Computed values

[transition-state theory on RPBE//r²SCAN+rVV10] amorphous SiO2 with 4.1 Si-CH3 per nm², etch step (*O)3Si(CH3) + HF(g) + H2O(g) → (*O)2SiF(CH3) + *OH + H2O(g) (HF breaking the Si-O back bond, with H2O as the proton's relay), at the Si that starts bonded to O at 1.62, O at 1.64, O at 1.67 and C at 1.85 Å, whose 1.62 Å bond breaks, 1.45 nm² cell (remark: r2SCAN+rVV10 missed its lab check on barriers; may include the release of crowding strain; one patch of a glass that a learned potential made; one site of one small amorphous model): log base 10 of the per-second reaction rate constant of the adsorbed species at 25 °C = -9.6, log base 10 of the per-second reaction rate constant of the adsorbed species at 250 °C = -0.9, log base 10 of the per-second reaction rate constant of the adsorbed species at 600 °C = 3.6
[transition-state theory on ωB97M-V//r²SCAN+rVV10] hydrogen-covered silicon (110) surface, reaction GeH2(g) + H* → GeH3* (insertion in a surface bond) at a surface Si atom, 1.25 nm² supercell (remark: not checked against measurements): log10[k(800 °C)/s⁻¹], starting from the adsorbed state = 11.6, log10[k(1000 °C)/s⁻¹], starting from the adsorbed state = 11.8